DFT results

Ge2As2Te5 in P-3m1 by rev-vdW-DF2 -> computed VBM–CBM gap 0.25 eV
CoNi2Ge4 in R-3m by GAM -> atomic volume 14.7 Å³/atom
Sc2VAsO8 in I-4, +1% uniaxial strain along [001] by DFT-PBEsol -> computed direct band gap 2.591 eV
Ag8Fe in I4/mmm, No. 139 by DFT (r2SCAN) (remark: not the ground state) -> computed VBM–CBM gap 0.00 eV